Relaxed structures from a DFT study of these cases:
- B on C's site with added H near the interface of SiO2 on the polar faces of 4H-SiC
- B on C's site near the interface of SiO2 on the polar faces of 4H-SiC

They can include metastable forms and reference structures, such as a clean host or a free molecule. Learned potentials proposed many of the starting structures, and made any amorphous part.

A periodic cell (BC90H8O63Si120, net moment 1 μB), relaxed in HSE06:
282
Lattice="11.0972 0 0 -0.4268 11.089 0 -0.8096 0.6209 25.9901" pbc="T T T"
C 4.06 4.636 0.504
C 4.934 1.635 0.646
C 3.167 7.624 0.628
C 7.964 1.046 0.733
C 0.969 5.299 0.729
C 6.157 6.862 0.702
C 8.274 9.028 0.702
C 10.848 0.112 0.769
C 1.886 2.381 0.763
C 10.014 3.051 0.798
C 7.034 3.893 0.778
C 9.184 6.067 0.81
C 0.179 8.288 0.805
C 5.305 9.816 0.779
C 2.316 10.56 0.759
Si 3.628 2.9 1.231
Si 2.751 5.852 1.174
Si 6.597 2.178 1.347
Si 5.736 5.13 1.295
Si 4.877 8.085 1.329
Si 1.891 8.818 1.341
Si 7.035 10.325 1.269
Si 1.456 0.66 1.38
Si 0.607 3.578 1.392
Si 8.737 4.319 1.396
Si -0.227 6.584 1.442
Si 7.853 7.321 1.351
Si 9.98 9.498 1.381
Si 4.034 11.043 1.358
Si 9.632 1.364 1.504
C 2.75 5.843 3.125
C 6.596 2.156 3.229
C 3.622 2.903 3.153
C 5.728 5.112 3.196
C 7.875 7.319 3.235
C 4.879 8.069 3.208
C 1.9 8.803 3.224
C 7.037 10.31 3.183
C 4.035 11.036 3.233
C 1.464 0.666 3.254
C 9.601 1.387 3.337
C 0.62 3.607 3.268
C 8.736 4.357 3.267
C -0.223 6.57 3.293
C 9.998 9.52 3.262
Si 6.178 0.433 3.842
Si 3.18 1.184 3.836
Si 5.31 3.386 3.839
Si 2.343 4.125 3.821
Si 4.448 6.341 3.821
Si 1.497 7.071 3.85
Si 6.59 8.573 3.83
Si 3.603 9.299 3.847
Si 0.211 1.893 3.922
Si 8.298 2.633 3.89
Si 10.446 4.842 3.894
Si 7.437 5.595 3.854
Si 9.58 7.803 3.889
Si 0.619 10.025 3.877
Si 8.724 10.749 3.899
C 6.186 0.425 5.718
C 3.172 1.187 5.723
C 5.315 3.381 5.741
C 2.346 4.125 5.733
C 7.442 5.596 5.747
C 4.454 6.343 5.727
C 1.492 7.071 5.745
C 6.587 8.567 5.733
C 3.601 9.29 5.725
C 0.202 1.893 5.797
C 8.299 2.634 5.77
C 10.445 4.846 5.771
C 9.583 7.806 5.772
C 0.622 10.027 5.773
C 8.722 10.752 5.781
Si 4.038 11.028 6.322
Si 1.49 0.665 6.399
Si 9.579 1.394 6.384
Si 6.587 2.138 6.375
Si 3.616 2.889 6.384
Si 0.644 3.625 6.38
Si 8.73 4.362 6.372
Si 5.729 5.111 6.358
Si 2.762 5.844 6.38
Si -0.216 6.576 6.369
Si 7.861 7.329 6.36
Si 4.878 8.072 6.361
Si 1.909 8.796 6.385
Si 10.01 9.531 6.397
Si 7.006 10.283 6.386
C 5.728 5.116 8.244
C -0.219 6.573 8.246
C 7.857 7.338 8.238
C 1.479 0.669 8.292
C 9.579 1.392 8.258
C 6.613 2.16 8.259
C 3.615 2.904 8.285
C 0.651 3.622 8.259
C 8.74 4.367 8.25
C 2.756 5.842 8.28
C 4.876 8.058 8.265
C 1.878 8.765 8.28
C 10.007 9.535 8.284
C 7.005 10.291 8.286
B 4.008 11.067 8.255
Si 10.045 3.107 8.85
Si 7.009 3.874 8.838
Si 9.163 6.116 8.825
Si 7.875 0.93 8.922
Si 1.923 2.395 8.929
Si 4.034 4.617 8.92
Si 1.052 5.342 8.912
Si 6.165 6.827 8.892
Si 3.177 7.559 8.923
Si 0.184 8.283 8.905
Si 8.296 9.045 8.908
Si -0.667 11.264 8.912
Si 4.927 1.703 8.974
Si 5.336 9.735 8.973
Si 2.295 10.465 8.953
C 10.054 3.095 10.711
C 6.986 3.854 10.689
C 9.16 6.124 10.674
C 7.876 0.928 10.832
C 1.913 2.407 10.836
C 4.037 4.614 10.827
C 1.05 5.342 10.821
C 6.162 6.833 10.788
C 3.188 7.569 10.829
C 0.189 8.292 10.795
C 8.292 9.049 10.799
C 2.309 10.512 10.834
C -0.671 11.276 10.802
C 4.89 1.673 10.902
C 5.314 9.775 10.852
Si 8.734 4.357 11.096
Si 1.467 0.676 11.42
Si 5.771 5.094 11.393
Si -0.26 6.559 11.401
Si 7.88 7.301 11.391
Si 1.888 8.793 11.438
Si 10.013 9.544 11.399
Si 9.587 1.429 11.459
Si 6.61 2.175 11.47
Si 3.602 2.909 11.515
Si 0.605 3.62 11.46
Si 2.761 5.843 11.459
Si 4.895 8.053 11.481
Si 7.024 10.287 11.453
Si 4.015 11.008 11.482
C 8.74 4.338 12.819
C 1.472 0.68 13.274
C 5.817 5.082 13.273
C -0.287 6.531 13.3
C 7.899 7.27 13.284
C 1.872 8.79 13.309
C 10.014 9.559 13.267
C 7.02 10.282 13.337
C 9.583 1.454 13.435
C 6.626 2.182 13.397
C 0.563 3.627 13.412
C 2.782 5.858 13.363
C 4.916 8.053 13.416
C 4.017 10.981 13.407
C 3.58 2.925 13.474
Si 10.194 4.793 13.847
Si 7.639 5.436 13.794
Si 9.595 7.814 13.847
Si 8.358 2.884 13.883
Si 4.552 6.296 13.929
Si 1.417 7.066 13.905
Si 0.615 10.046 13.891
Si 8.73 10.777 13.935
Si 6.167 0.432 13.973
Si 3.159 1.149 13.969
Si 0.224 1.875 14
Si 5.349 3.417 13.969
Si 2.244 4.197 14.049
Si 6.663 8.526 13.965
Si 3.552 9.216 14.042
C 8.723 4.411 15.136
H 1.253 7.127 15.352
O 9.539 7.943 15.476
O 0.663 10.216 15.535
O 6.057 0.44 15.589
O 2.949 1.026 15.598
O 5.513 3.632 15.598
O 4.789 6.16 15.556
O 6.993 8.56 15.593
O 8.737 10.511 15.564
O 0.425 1.661 15.66
O 1.984 4.488 15.663
O 3.322 8.94 15.658
Si 8.488 9.001 16.128
Si 1.524 0.544 16.224
H 8.707 4.454 16.221
Si 5.179 4.915 16.526
H 10.396 1.773 17.09
Si 2.393 5.136 17.098
O 2.438 6.751 17.094
Si 3.07 8.247 17.117
Si 6.214 0.751 17.151
O 7.446 1.775 17.325
O 3.871 4.57 17.407
O 4.883 1.467 17.747
O 6.261 5.28 17.661
O 8.749 8.944 17.694
O 4.527 8.19 17.8
O 1.219 11.493 17.823
O 10.013 1.553 17.948
O 6.059 10.409 17.871
O 2.074 9.097 18.067
O 1.499 4.59 18.329
Si 8.602 2.16 18.385
O 8.705 3.781 18.511
Si 5.568 9.072 18.645
O 8.938 6.48 18.712
Si 8.382 7.987 18.938
Si 1.471 10.32 18.94
O 6.772 8.075 19.046
Si 4.544 2.22 19.145
O 2.983 2.607 19.275
Si 5.868 5.039 19.256
O 5.471 3.487 19.421
Si 8.686 5.074 19.488
Si 1.879 3.712 19.651
H 4.82 5.938 19.729
O 0.062 10.019 19.656
O 8.17 1.462 19.779
O 4.853 9.557 19.994
O 7.212 5.229 20.137
O 0.525 3.009 20.189
O 2.503 10.659 20.162
O 4.951 1.164 20.287
O 9.042 8.594 20.265
O 9.78 4.852 20.646
Si 4.051 10.767 20.673
Si 10.086 9.689 20.817
O 2.433 4.658 20.873
Si 8.672 1.165 21.279
Si -0.517 3.599 21.291
O 9.244 10.978 21.309
O 9.54 2.46 21.734
O 1.051 6.697 21.759
O -0.242 9.013 22.071
O 7.348 0.937 22.203
Si 1.653 5.247 22.173
O 4.516 10.683 22.222
O 0.413 4.218 22.485
Si 0.195 7.633 22.762
Si 5.624 11.531 23.064
O 9.973 6.79 23.22
O 2.534 5.501 23.506
O 5.227 1.575 23.836
O 1.147 7.918 24.044
O 8.834 4.462 24.122
O 4.112 3.702 24.23
O 9.76 2.034 24.333
O 5.075 5.995 24.314
O 3.934 8.185 24.278
O 6.674 8.25 24.291
O 2.378 10.115 24.34
O 8.71 10.379 24.348
O 6.167 10.655 24.295
O -0.002 11.251 24.342
O 2.629 1.581 24.371
Si 9.591 5.877 24.488
Si 3.679 5.177 24.608
Si 4.079 2.206 24.753
Si 5.317 7.516 24.826
Si 2.439 8.563 24.77
Si 7.314 9.675 24.84
Si 1.498 11.323 24.909
Si 9.631 11.63 24.899
Si 8.799 3.122 25.064
O 7.45 2.144 25.349
O -0.099 5.67 25.308
O 8.551 6.762 25.369
H 0.991 3.013 25.659
H 6.257 4.508 25.674
H -0.656 8.861 25.702
H 4.466 10.447 25.677

A periodic cell (BC90H8O63Si120, charge -1), relaxed in HSE06:
282
Lattice="11.0972 0 0 -0.4268 11.089 0 -0.8096 0.6209 25.9901" pbc="T T T"
C 4.059 4.636 0.507
C 4.934 1.634 0.65
C 3.166 7.625 0.632
C 7.963 1.047 0.737
C 0.969 5.3 0.732
C 6.155 6.862 0.706
C 8.273 9.03 0.706
C 10.848 0.113 0.773
C 1.885 2.382 0.766
C 10.014 3.052 0.799
C 7.032 3.893 0.781
C 9.183 6.067 0.813
C 0.179 8.289 0.808
C 5.304 9.817 0.783
C 2.316 10.561 0.763
Si 3.626 2.899 1.241
Si 2.75 5.852 1.183
Si 5.736 5.129 1.304
Si 4.876 8.086 1.339
Si 7.033 10.325 1.28
Si 1.456 0.662 1.389
Si 6.597 2.178 1.357
Si 0.607 3.579 1.399
Si 8.736 4.32 1.403
Si -0.227 6.585 1.447
Si 7.853 7.321 1.359
Si 1.891 8.819 1.351
Si 9.98 9.499 1.388
Si 4.034 11.043 1.369
Si 9.63 1.365 1.51
C 2.75 5.844 3.127
C 6.594 2.155 3.233
C 3.62 2.902 3.157
C 5.727 5.111 3.198
C 7.875 7.319 3.237
C 4.879 8.07 3.213
C 1.901 8.805 3.228
C 7.036 10.311 3.187
C 4.034 11.037 3.238
C 1.463 0.667 3.258
C 9.6 1.388 3.338
C 0.619 3.609 3.269
C 8.735 4.357 3.268
C -0.223 6.571 3.295
C 9.998 9.521 3.264
Si 5.308 3.385 3.849
Si 2.342 4.126 3.829
Si 4.448 6.342 3.83
Si 6.589 8.573 3.841
Si 6.175 0.43 3.859
Si 3.18 1.183 3.854
Si 0.21 1.894 3.93
Si 8.295 2.633 3.898
Si 10.444 4.843 3.9
Si 7.436 5.595 3.861
Si 1.496 7.073 3.858
Si 9.58 7.804 3.896
Si 3.604 9.302 3.863
Si 0.62 10.027 3.887
Si 8.724 10.75 3.907
C 6.184 0.42 5.727
C 3.173 1.184 5.733
C 5.311 3.378 5.743
C 2.343 4.128 5.734
C 7.441 5.596 5.748
C 4.454 6.341 5.728
C 1.492 7.074 5.747
C 6.589 8.566 5.736
C 3.604 9.29 5.734
C 0.198 1.897 5.797
C 8.295 2.634 5.772
C 10.442 4.849 5.772
C 9.584 7.807 5.773
C 0.623 10.03 5.776
C 8.725 10.753 5.781
Si 1.487 0.671 6.411
Si 9.575 1.395 6.391
Si 6.582 2.131 6.384
Si 3.61 2.888 6.393
Si 0.641 3.628 6.384
Si 8.727 4.36 6.377
Si 5.727 5.107 6.365
Si 2.762 5.847 6.386
Si -0.216 6.578 6.375
Si 7.862 7.329 6.367
Si 4.88 8.07 6.377
Si 1.914 8.801 6.397
Si 10.014 9.533 6.405
Si 7.011 10.281 6.404
Si 4.036 11.027 6.373
C 5.73 5.105 8.245
C -0.217 6.577 8.248
C 7.865 7.33 8.24
C 1.447 0.678 8.297
C 9.565 1.394 8.26
C 6.596 2.147 8.262
C 3.605 2.918 8.288
C 0.644 3.63 8.26
C 8.736 4.363 8.252
C 2.757 5.854 8.281
C 4.898 8.036 8.268
C 1.887 8.78 8.283
C 10.019 9.532 8.286
C 7.043 10.269 8.291
B 4.035 11.023 8.29
Si 10.039 3.106 8.847
Si 6.999 3.858 8.835
Si 9.164 6.114 8.824
Si 7.862 0.916 8.914
Si 4.884 1.676 8.95
Si 1.913 2.399 8.922
Si 4.028 4.619 8.915
Si 1.054 5.348 8.908
Si 6.165 6.822 8.886
Si 3.19 7.578 8.914
Si 0.199 8.294 8.9
Si 8.307 9.046 8.902
Si 5.324 9.769 8.93
Si 2.309 10.52 8.924
Si -0.674 11.272 8.906
C 10.052 3.093 10.709
C 6.985 3.85 10.688
C 9.163 6.12 10.673
C 7.873 0.922 10.83
C 1.908 2.409 10.834
C 4.037 4.615 10.825
C 1.052 5.343 10.819
C 6.167 6.827 10.787
C 3.193 7.573 10.825
C 0.192 8.292 10.793
C 8.299 9.044 10.799
C 2.306 10.52 10.829
C -0.674 11.275 10.801
C 4.882 1.672 10.896
C 5.322 9.771 10.851
Si 8.732 4.354 11.09
Si 1.467 0.673 11.412
Si 9.582 1.425 11.45
Si 5.771 5.092 11.386
Si 2.765 5.848 11.45
Si -0.258 6.561 11.393
Si 7.882 7.299 11.384
Si 1.893 8.802 11.423
Si 10.014 9.542 11.393
Si 7.02 10.276 11.443
Si 6.602 2.167 11.455
Si 3.602 2.906 11.503
Si 0.605 3.62 11.452
Si 4.905 8.06 11.467
Si 4.02 10.999 11.459
C 8.739 4.337 12.815
C 1.471 0.68 13.273
C 5.817 5.08 13.271
C -0.285 6.53 13.296
C 7.901 7.268 13.283
C 1.875 8.791 13.302
C 10.016 9.557 13.266
C 7.024 10.28 13.336
C 9.582 1.453 13.432
C 6.624 2.179 13.391
C 0.562 3.627 13.411
C 2.783 5.858 13.359
C 4.918 8.05 13.414
C 4.018 10.98 13.402
C 3.579 2.925 13.47
Si 10.193 4.792 13.841
Si 7.638 5.436 13.788
Si 9.596 7.813 13.841
Si 8.356 2.881 13.874
Si 4.553 6.296 13.92
Si 1.42 7.068 13.895
Si 0.618 10.045 13.883
Si 8.73 10.775 13.929
Si 6.167 0.428 13.961
Si 3.161 1.146 13.959
Si 0.222 1.875 13.993
Si 5.348 3.413 13.959
Si 2.245 4.196 14.039
Si 6.664 8.525 13.959
Si 3.555 9.216 14.029
C 8.722 4.409 15.131
H 1.257 7.129 15.344
O 9.542 7.94 15.474
O 0.667 10.212 15.532
O 6.061 0.44 15.584
O 2.95 1.028 15.594
O 5.51 3.626 15.595
O 4.784 6.157 15.554
O 6.995 8.559 15.593
O 8.741 10.512 15.563
O 0.421 1.658 15.659
O 1.99 4.486 15.66
O 3.325 8.942 15.655
Si 8.491 9.001 16.118
Si 1.526 0.544 16.212
H 8.705 4.452 16.216
Si 5.179 4.91 16.515
Si 6.212 0.753 17.14
H 10.392 1.755 17.075
Si 2.398 5.137 17.09
O 2.441 6.751 17.097
Si 3.072 8.247 17.107
O 7.442 1.778 17.329
O 3.875 4.571 17.409
O 4.881 1.469 17.742
O 6.262 5.275 17.654
O 8.751 8.944 17.689
O 4.526 8.191 17.8
O 1.22 11.492 17.817
O 10.014 1.556 17.941
O 6.056 10.415 17.872
O 2.076 9.094 18.065
O 1.504 4.594 18.326
Si 8.603 2.159 18.381
O 8.706 3.78 18.515
Si 5.568 9.075 18.64
O 8.938 6.481 18.712
Si 8.383 7.99 18.93
Si 1.474 10.32 18.931
O 6.773 8.079 19.044
Si 4.543 2.22 19.139
Si 5.865 5.039 19.245
O 2.983 2.607 19.278
O 5.469 3.488 19.421
Si 8.683 5.074 19.487
Si 1.88 3.716 19.646
H 4.819 5.94 19.719
O 0.067 10.02 19.657
O 8.177 1.46 19.778
O 4.857 9.557 19.994
O 7.207 5.231 20.132
O 0.524 3.015 20.184
O 2.507 10.661 20.156
O 4.953 1.165 20.281
O 9.044 8.595 20.259
O 9.774 4.853 20.65
Si 4.053 10.768 20.668
Si 10.089 9.687 20.813
O 2.433 4.659 20.873
Si 8.674 1.164 21.278
Si -0.518 3.601 21.29
O 9.246 10.976 21.308
O 9.543 2.459 21.732
O 1.051 6.695 21.761
O -0.242 9.009 22.068
O 7.348 0.939 22.2
Si 1.655 5.246 22.175
O 4.517 10.688 22.218
O 0.414 4.217 22.483
Si 0.195 7.632 22.766
Si 5.624 11.534 23.065
O 9.973 6.789 23.222
O 2.535 5.498 23.507
O 5.225 1.577 23.835
O 1.15 7.919 24.044
O 8.837 4.46 24.122
O 4.112 3.702 24.232
O 9.757 2.033 24.334
O 5.072 5.998 24.315
O 3.932 8.187 24.281
O 6.67 8.252 24.294
O 2.373 10.116 24.342
O 8.709 10.381 24.349
O 6.168 10.656 24.291
O -0.003 11.254 24.345
O 2.631 1.579 24.372
Si 9.591 5.876 24.494
Si 3.678 5.176 24.617
Si 4.079 2.206 24.761
Si 5.315 7.517 24.834
Si 2.438 8.564 24.779
Si 7.313 9.677 24.847
Si 1.497 11.324 24.917
Si 9.63 11.63 24.906
Si 8.799 3.122 25.07
O -0.098 5.674 25.309
O 7.448 2.145 25.35
O 8.547 6.759 25.369
H 0.991 3.013 25.662
H 6.256 4.506 25.678
H -0.655 8.863 25.704
H 4.465 10.448 25.681

A periodic cell (BC90H8O63Si120, charge +2, net moment 1 μB), relaxed in HSE06:
282
Lattice="11.0972 0 0 -0.4268 11.089 0 -0.8096 0.6209 25.9901" pbc="T T T"
C 4.046 4.636 0.498
C 4.928 1.634 0.64
C 3.168 7.623 0.618
C 7.96 1.039 0.722
C 0.934 5.272 0.696
C 6.173 6.852 0.694
C 8.282 9.027 0.692
C 2.317 10.561 0.748
C 10.85 0.108 0.757
C 1.883 2.38 0.753
C 10.007 3.032 0.783
C 7.023 3.884 0.768
C 9.2 6.023 0.76
C 0.186 8.29 0.793
C 5.306 9.813 0.768
Si 3.624 2.898 1.226
Si 2.761 5.87 1.181
Si 6.587 2.168 1.341
Si 5.731 5.127 1.293
Si 4.883 8.086 1.322
Si 1.902 8.829 1.334
Si 7.031 10.324 1.26
Si 4.032 11.043 1.348
Si 1.455 0.657 1.37
Si 0.59 3.552 1.392
Si 8.731 4.283 1.39
Si 7.849 7.351 1.36
Si 9.98 9.508 1.376
Si 9.627 1.348 1.497
Si -0.211 6.627 1.462
C 3.618 2.902 3.148
C 2.743 5.843 3.12
C 1.461 0.667 3.245
C 6.593 2.152 3.223
C 5.725 5.108 3.191
C 7.883 7.313 3.228
C 4.881 8.064 3.199
C 1.899 8.803 3.216
C 7.038 10.305 3.175
C 4.033 11.033 3.226
C 9.598 1.384 3.33
C 0.615 3.608 3.261
C 8.733 4.354 3.256
C -0.227 6.57 3.288
C 10 9.52 3.255
Si 6.177 0.428 3.832
Si 3.176 1.184 3.825
Si 5.306 3.382 3.835
Si 2.34 4.121 3.818
Si 4.449 6.339 3.819
Si 6.588 8.573 3.827
Si 3.604 9.297 3.833
Si 0.207 1.89 3.918
Si 8.293 2.627 3.887
Si 10.44 4.836 3.891
Si 7.434 5.588 3.851
Si 1.502 7.078 3.852
Si 9.579 7.813 3.895
Si 0.619 10.029 3.872
Si 8.723 10.749 3.896
C 6.186 0.418 5.713
C 3.168 1.185 5.714
C 5.311 3.378 5.738
C 2.344 4.125 5.73
C 7.441 5.594 5.741
C 4.453 6.341 5.723
C 1.491 7.072 5.743
C 6.59 8.563 5.727
C 3.601 9.28 5.711
C 0.198 1.896 5.792
C 8.293 2.631 5.768
C 10.441 4.848 5.766
C 9.584 7.807 5.77
C 0.622 10.029 5.768
C 8.722 10.752 5.776
Si 4.028 11.018 6.28
Si 1.484 0.668 6.388
Si 9.575 1.394 6.383
Si 6.579 2.132 6.368
Si 3.614 2.886 6.376
Si 0.64 3.627 6.38
Si 8.726 4.359 6.371
Si 5.728 5.109 6.355
Si 2.763 5.843 6.38
Si -0.217 6.576 6.37
Si 7.863 7.325 6.36
Si 4.884 8.069 6.357
Si 1.909 8.8 6.375
Si 10.011 9.532 6.396
Si 7.01 10.277 6.385
C 8.732 4.359 8.246
C 5.724 5.111 8.24
C -0.211 6.582 8.243
C 7.862 7.335 8.236
B 4.054 11.031 8.221
C 1.475 0.684 8.286
C 9.575 1.396 8.255
C 6.584 2.124 8.26
C 3.606 2.889 8.284
C 0.645 3.631 8.257
C 2.757 5.845 8.278
C 4.884 8.06 8.261
C 1.911 8.793 8.273
C 10.016 9.539 8.28
C 7.026 10.286 8.284
Si 7.001 3.869 8.846
Si 9.166 6.114 8.83
Si 7.88 0.922 8.936
Si 1.906 2.412 8.941
Si 10.042 3.11 8.856
Si 4.035 4.623 8.931
Si 1.052 5.347 8.919
Si 6.176 6.823 8.901
Si 3.191 7.563 8.933
Si 0.189 8.293 8.911
Si 8.31 9.037 8.916
Si -0.679 11.268 8.92
Si 4.903 1.741 9.029
Si 5.381 9.724 8.995
Si 2.237 10.503 8.977
C 10.055 3.096 10.712
C 6.986 3.849 10.689
C 9.164 6.124 10.673
C 7.88 0.926 10.837
C 1.91 2.416 10.839
C 4.039 4.613 10.829
C 1.053 5.346 10.822
C 6.168 6.831 10.789
C 3.197 7.57 10.829
C 0.197 8.297 10.792
C 8.3 9.048 10.8
C 2.318 10.525 10.828
C -0.667 11.279 10.802
C 4.886 1.673 10.91
C 5.325 9.774 10.86
Si 8.737 4.358 11.104
Si 1.465 0.691 11.433
Si 5.773 5.093 11.405
Si -0.257 6.561 11.409
Si 7.886 7.3 11.402
Si 1.896 8.789 11.445
Si 10.019 9.547 11.409
Si 9.591 1.434 11.473
Si 6.622 2.174 11.487
Si 3.592 2.916 11.537
Si 0.602 3.628 11.472
Si 2.762 5.845 11.471
Si 4.902 8.049 11.497
Si 7.036 10.285 11.472
Si 4.027 11.001 11.506
C 8.74 4.339 12.824
C 1.477 0.683 13.276
C 5.82 5.083 13.276
C -0.284 6.535 13.301
C 7.903 7.271 13.288
C 1.879 8.796 13.306
C 10.019 9.561 13.269
C 7.026 10.283 13.345
C 9.587 1.456 13.438
C 6.627 2.182 13.402
C 0.564 3.63 13.414
C 2.785 5.861 13.366
C 4.921 8.054 13.421
C 4.021 10.981 13.412
C 3.581 2.928 13.48
Si 7.641 5.438 13.803
Si 8.362 2.887 13.894
Si 10.195 4.797 13.855
Si 4.556 6.296 13.941
Si 1.42 7.071 13.91
Si 9.598 7.817 13.857
Si 0.618 10.05 13.898
Si 8.736 10.778 13.947
Si 6.173 0.432 13.988
Si 3.162 1.151 13.98
Si 0.227 1.88 14.01
Si 5.352 3.42 13.982
Si 6.669 8.526 13.978
Si 2.241 4.203 14.061
Si 3.555 9.213 14.055
C 8.725 4.414 15.142
H 1.256 7.143 15.356
O 9.544 7.947 15.481
O 0.667 10.221 15.535
O 6.052 0.441 15.595
O 2.953 1.026 15.602
O 5.517 3.636 15.604
O 4.795 6.16 15.56
O 7 8.562 15.599
O 8.743 10.513 15.57
O 0.432 1.665 15.66
O 1.976 4.494 15.666
O 3.32 8.937 15.66
Si 8.494 9.004 16.142
Si 1.527 0.548 16.234
H 8.709 4.456 16.226
Si 5.179 4.916 16.539
H 10.407 1.791 17.116
Si 2.387 5.138 17.108
O 2.433 6.752 17.091
Si 3.068 8.246 17.128
Si 6.216 0.75 17.162
O 7.451 1.773 17.319
O 3.865 4.568 17.406
O 6.258 5.281 17.672
O 8.753 8.948 17.705
O 4.886 1.467 17.756
O 4.526 8.189 17.802
O 1.218 11.5 17.829
O 6.062 10.406 17.872
O 10.014 1.553 17.964
O 2.068 9.101 18.066
O 1.494 4.588 18.336
Si 8.599 2.164 18.387
O 8.703 3.785 18.507
Si 5.568 9.07 18.649
O 8.939 6.483 18.713
Si 8.38 7.987 18.946
Si 1.467 10.322 18.943
O 6.771 8.073 19.05
Si 4.545 2.22 19.153
O 2.982 2.603 19.279
Si 5.867 5.042 19.269
O 5.468 3.49 19.431
Si 8.684 5.077 19.485
Si 1.878 3.704 19.653
H 4.819 5.941 19.741
O 0.054 10.024 19.653
O 8.158 1.469 19.781
O 4.851 9.556 19.997
O 7.215 5.23 20.145
O 0.526 3.004 20.202
O 2.496 10.657 20.168
O 4.948 1.164 20.298
O 9.037 8.594 20.277
O 9.779 4.856 20.646
Si 4.044 10.765 20.669
Si 10.078 9.7 20.809
O 2.43 4.651 20.88
Si 8.665 1.171 21.274
Si -0.525 3.6 21.288
O 9.238 10.986 21.315
O 9.529 2.468 21.742
O 1.056 6.705 21.752
O -0.244 9.031 22.072
O 7.348 0.937 22.214
Si 1.644 5.247 22.163
O 4.504 10.678 22.225
O 0.393 4.235 22.494
Si 0.2 7.65 22.737
Si 5.618 11.522 23.05
O 9.969 6.8 23.199
O 2.514 5.504 23.513
O 5.231 1.56 23.851
O 1.14 7.921 24.04
O 8.816 4.456 24.118
O 4.114 3.701 24.23
O 9.761 2.028 24.325
O 5.076 5.987 24.314
O 3.942 8.184 24.278
O 6.703 8.221 24.299
O 2.39 10.117 24.337
O 8.714 10.368 24.343
O 6.157 10.631 24.284
O 0 11.239 24.336
O 2.62 1.587 24.367
Si 9.586 5.86 24.426
Si 3.672 5.175 24.589
Si 4.076 2.202 24.739
Si 2.441 8.562 24.748
Si 5.324 7.509 24.809
Si 7.315 9.67 24.819
Si 1.501 11.322 24.891
Si 9.633 11.621 24.879
Si 8.788 3.102 25.047
O 7.443 2.131 25.342
O -0.127 5.732 25.315
O 8.587 6.759 25.382
H 0.988 3.012 25.649
H 6.245 4.496 25.663
H -0.65 8.856 25.69
H 4.468 10.445 25.666
